{"compound": "α-cristobalite SiO2(101) with 4.9 single silanols per nm²", "system": "band of the O-H stretch of weakly hydrogen-bonded OH bonded to Si and Zn (one mode per cell) at the reacting site before the step Zn-O-H* + Hf(NMe2)4 → Zn-O-Hf(NMe2)3* + HNMe2 (earlier: ZnMe2 binds at O-H and loses Me as CH4, then H2O replaces the grafted group's Me with OH, releasing CH4), 1.6 nm² cell", "method": "rev-vdW-DF2", "bond length averaged over the stretching bonds [Å]": 0.982}
{"compound": "2×1-reconstructed (100) face of silicon with each row consisting of identically oriented OH–Si–Si–H dimers", "system": "band of the symmetric Mo-O stretch of O bonded to Mo and Si (mixed with the Si-O stretch of O bonded to Mo and Si; one mode per cell) at the reacting site after the step O-H* + O-MoO2Cl* → (O)2MoO2* + HCl (earlier: MoO2Cl2 binds at O-H and loses Cl as HCl), 1.2 nm² cell", "method": "PBEsol", "remark": "the product may have lower forms", "bond length averaged over the stretching bonds [Å]": 1.885}
{"compound": "hydroxylated m-HfO2(-111) surface (OH coverage: 2.3 nm⁻² terminal, 2.3 nm⁻² bridging)", "system": "band of the Al-O stretch of O bonded to Al and two Hf (mixed with the skeletal bend at Hf bonded to C and six O; one mode per cell) at the reacting site after the step O-H* + AlMe3 → O-AlMe2* + CH4, 1.3 nm² cell", "method": "rev-vdW-DF2", "remark": "the product may have lower forms", "bond length averaged over the stretching bonds [Å]": 1.788}
{"compound": "amorphous InGaZnO4 slab bearing 6.9 OH per square nanometer of surface", "system": "band of the O-H stretch of weakly hydrogen-bonded OH bonded to Ga (one mode per cell) at the reacting site before the step O-H* + O-SiH2(NHtBu)* → (O)2SiH2* + tBuNH2 (earlier: SiH2(NHtBu)2 binds at O-H and loses NHtBu as tBuNH2), 1.2 nm² cell", "method": "rev-vdW-DF2", "remark": "one small patch, and a learned potential made the glass", "bond length averaged over the stretching bonds [Å]": 0.972}
{"compound": "β-Si3N4(0001) with 6.0 NH2 and 6.0 NH per nm²", "system": "band of the Si-N stretch of NH2 bonded to Hf and Si (4 modes per cell) at the reacting site after the step N-H* + HfCl4 → N-HfCl3* + HCl, 1.5 nm² cell", "method": "PBEsol", "remark": "the product may have lower forms", "bond length averaged over the stretching bonds [Å]": 1.764}
{"compound": "clean Ir(111)", "system": "band of the antisymmetric N-C stretch of CH3 bonded to N (mixed with the rock of CH3 bonded to N; the lower in wavenumber of 2 such; 3 modes per cell) at the reacting site after the step Hf(NMe2)4 → Hf(NMe2)3* + NMe2*, 1.0 nm² cell", "method": "PBEsol", "remark": "the product may have lower forms", "bond length averaged over the stretching bonds [Å]": 1.461}